Formula; Theory; Result
orthorhombic SrSnO₃(010) deposited on cubic SrTiO₃(100); r2SCAN+rVV10 with HSE06 band edges; "valence band discontinuity ΔEv (positive if higher in SrSnO₃) -0.495 eV; conduction band discontinuity ΔEc (positive if higher in SrSnO₃) -0.257 eV"
Fm-3m NaCl(100) on Pbca ZnSb(100); r2SCAN+rVV10 with HSE06 band edges; "valence band discontinuity ΔEv (positive if higher in NaCl) -2.89 eV; conduction band discontinuity ΔEc (positive if higher in NaCl) 3.13 eV"